Simulation summary

Task: estimate the r2SCAN with semicore states result for a Ga atom (bonded to 6 O at 1.91 to 2.13 Å) in amorphous In-Ga-Zn oxide (In:Ga:Zn = 4:1:1) (defect-free, quenched sample 4) (remark: such values missed their lab check; a learned potential made the glass).
Answer: ⁷¹Ga QCC (C_Q) 11.9 MHz